compound & symmetry & method & result \\
\hline
Sr2InMoO6 & P21/c & r2SCAN+U & effective valence band density of states (300 K) 2e+20 per cm³; valence-band separation E$_{v1}$ − E$_{v2}$ within the VBM spin channel 0.01 eV; absolute energy difference between the majority- and minority-spin VBMs 1.79 eV \\
triclinic Mn$_3$Cr$_2$NbP$_6$O$_{24}$ & P1, No. 1 & r2SCAN+U & valence-band separation E$_{v1}$ − E$_{v2}$ within the VBM spin channel 0.03 eV \\
monoclinic Ga$_4$Rh$_2$Sc$_3$ & C2/m, No. 12 & DFT-r2SCAN & ħω_p (intraband, unscreened) 3.85 eV; smallest principal Drude plasma energy ħω_p 3.61 eV; energy of the lowest-lying plasmon 14.66 eV; LSPR quality factor −ε′/ε″ (λ = 633 nm) 0.03; percentage of solar radiation absorbed by an opaque slab 45 %; visible light transmittance of a 10 nm film 29 % \\
tetragonal Zn$_3$TcZr$_4$ & P4/mmm, No. 123 & DFT-r2SCAN & reflectance (λ = 450 nm) 52 %; reflectance (λ = 550 nm) 55 %; reflectance (λ = 633 nm) 54 %; reflectance (λ = 650 nm) 53 % \\
CrNb2O6 & C2/c & r2SCAN+U & calculated minimum direct band gap 1.82 eV \\
hexagonal In$_3$IrMg$_3$ & P6$_3$/mmc, No. 194 & DFT-r2SCAN & second-order elastic constant C$_{11}$ 72.1 GPa; second-order elastic constant C$_{12}$ 29.9 GPa; second-order elastic constant C$_{13}$ 47.9 GPa; second-order elastic constant C$_{33}$ 127 GPa; second-order elastic constant C$_{44}$ 27.9 GPa \\
tetragonal MoVTiO$_6$ & P4$_2$nm, No. 102 & r2SCAN+U & net magnetization 0.00 Bohr magnetons per atom \\
monoclinic Fe$_2$CuBa$_2$F$_{14}$ & C2/c, No. 15 & r2SCAN+U & E$_{form}$ -2.81 eV/atom \\
triclinic bikitaite (LiAlSi$_2$O$_6$·H$_2$O) & - & DFT-r2SCAN & average Li Bader charge 0.90 e; average Al Bader charge 2.58 e; average H Bader charge 0.62 e; average Si Bader charge 3.35 e; average O Bader charge -1.63 e \\
Ba2Mg12Sn7 & P-3 & DFT-r2SCAN & Pugh ratio (K/G) 1.34; longitudinal sound velocity v$_L$ 4.55 km s⁻¹; transverse elastic wave velocity v$_t$ 2.78 km s⁻¹; average elastic wave velocity v$_m$ 3.07 km s⁻¹; characteristic Debye temperature Θ 307 K; κ$_{ph}$,min 0.63 W/mK \\
tetragonal In$_2$MgCa$_3$ & P4/mmm, No. 123 & DFT-r2SCAN & In quadrupolar coupling magnitude 35.6 MHz; position of the highest-frequency peak in the indium NQR spectrum 5.94 MHz \\
tetragonal NpBa$_2$S$_6$ & P4$_2$/nmc, No. 137 & r2SCAN+rVV10 & E$_{form}$ -1.79 eV/atom \\